DFT results

Crystal  System  Theory  Remark  ⁷¹Ga NMR quadrupolar coupling parameter C_Q [MHz]
amorphous InGaZnO<sub>4</sub>  Ga atom (bonded to 5 O; to 4 O without the defect; 2.70 Å from the defect) at interstitial H (charge +1; as a hydroxyl; nearest metals Zn at 2.2 Å, Zn at 2.4 Å, In at 2.5 Å, Ga at 2.7 Å and Ga at 2.8 Å)  HSE06 on r2SCAN geometries  such values missed their lab check; a learned potential made the glass  -10.0